Computed values

At the scalar-relativistic r2SCAN level, the isolated neutral H–Pt diatomic system (best candidate found for the electronic ground state) shows an E_HOMO at R = 1.3 Å of -6.05 eV.
At the scalar-relativistic r2SCAN level, the isolated neutral S–Zn diatomic system (best candidate found for the electronic ground state) shows an E_HOMO at R = 0.2 Å of -4.11 eV, an E_HOMO at R = 0.25 Å of -3.91 eV, an E_HOMO at R = 0.3 Å of -3.65 eV, an E_HOMO at R = 0.35 Å of -3.13 eV, an E_HOMO at R = 0.4 Å of -2.92 eV and an E_HOMO at R = 0.45 Å of -2.79 eV.
According to scalar-relativistic r2SCAN, the isolated neutral Be–Mo diatomic system (best candidate found for the electronic ground state) has an E_HOMO at R = 0.35 Å of -4.58 eV, an E_HOMO at R = 0.4 Å of -4.67 eV, an E_HOMO at R = 0.45 Å of -4.86 eV, an E_HOMO at R = 0.5 Å of -4.91 eV, an E_HOMO at R = 0.6 Å of -4.41 eV and an E_HOMO at R = 0.7 Å of -4.21 eV.
According to scalar-relativistic r2SCAN, the isolated neutral Tc–Sb diatomic system (best candidate found for the electronic ground state) has an E_HOMO at R = 1.4 Å of -3.80 eV, an E_HOMO at R = 1.5 Å of -4.08 eV, an E_HOMO at R = 1.6 Å of -4.09 eV, an E_HOMO at R = 1.8 Å of -3.96 eV, an E_HOMO at R = 2 Å of -3.94 eV and an E_HOMO at R = 2.2 Å of -4.05 eV.
At the scalar-relativistic r2SCAN level, the isolated neutral Cl–I diatomic system (best candidate found for the electronic ground state) shows an E_HOMO at R = 1.2 Å of -4.57 eV, an E_HOMO at R = 1.3 Å of -4.70 eV, an E_HOMO at R = 1.4 Å of -4.89 eV, an E_HOMO at R = 1.5 Å of -5.11 eV, an E_HOMO at R = 1.6 Å of -5.35 eV and an E_HOMO at R = 1.8 Å of -5.85 eV.
At the scalar-relativistic r2SCAN level, the isolated neutral In–I diatomic system (best candidate found for the electronic ground state) shows an E_HOMO at R = 2.4 Å of -5.77 eV.
At the scalar-relativistic r2SCAN level, the isolated neutral O–As diatomic system (best candidate found for the electronic ground state) shows an E_HOMO at R = 1 Å of -3.09 eV, an E_HOMO at R = 1.1 Å of -3.29 eV, an E_HOMO at R = 1.2 Å of -3.57 eV, an E_HOMO at R = 1.3 Å of -3.89 eV and an E_HOMO at R = 1.4 Å of -4.22 eV.
At the scalar-relativistic r2SCAN level, the isolated neutral Nb–Lu diatomic system (best candidate found for the electronic ground state) shows an E_HOMO at R = 0.35 Å of -4.20 eV, an E_HOMO at R = 0.4 Å of -5.23 eV, an E_HOMO at R = 0.45 Å of -5.77 eV, an E_HOMO at R = 0.5 Å of -6.34 eV, an E_HOMO at R = 0.6 Å of -6.18 eV and an E_HOMO at R = 0.7 Å of -6.03 eV.
According to scalar-relativistic r2SCAN, the isolated neutral C–Sn diatomic system (best candidate found for the electronic ground state) has an E_HOMO at R = 1 Å of -7.49 eV, an E_HOMO at R = 1.1 Å of -7.39 eV, an E_HOMO at R = 1.2 Å of -7.18 eV, an E_HOMO at R = 1.3 Å of -6.92 eV, an E_HOMO at R = 1.4 Å of -6.65 eV and an E_HOMO at R = 1.5 Å of -6.40 eV.
According to scalar-relativistic r2SCAN, the isolated neutral H–Co diatomic system (best candidate found for the electronic ground state) has an E_HOMO at R = 0.6 Å of -5.50 eV, an E_HOMO at R = 0.7 Å of -5.38 eV, an E_HOMO at R = 0.8 Å of -3.49 eV, an E_HOMO at R = 0.9 Å of -3.63 eV, an E_HOMO at R = 1 Å of -5.10 eV and an E_HOMO at R = 1.1 Å of -4.97 eV.
According to scalar-relativistic r2SCAN, the isolated neutral O–Sb diatomic system (best candidate found for the electronic ground state) has an E_HOMO at R = 0.5 Å of -3.82 eV, an E_HOMO at R = 0.6 Å of -3.17 eV, an E_HOMO at R = 0.7 Å of -2.84 eV, an E_HOMO at R = 0.8 Å of -3.13 eV, an E_HOMO at R = 0.9 Å of -3.56 eV and an E_HOMO at R = 1 Å of -4.10 eV.
According to scalar-relativistic r2SCAN, the isolated neutral Ag–Cs diatomic system (best candidate found for the electronic ground state) has an E_HOMO at R = 1.4 Å of -3.15 eV, an E_HOMO at R = 1.5 Å of -3.12 eV, an E_HOMO at R = 1.6 Å of -3.10 eV, an E_HOMO at R = 1.8 Å of -3.12 eV, an E_HOMO at R = 2 Å of -3.19 eV and an E_HOMO at R = 2.2 Å of -3.26 eV.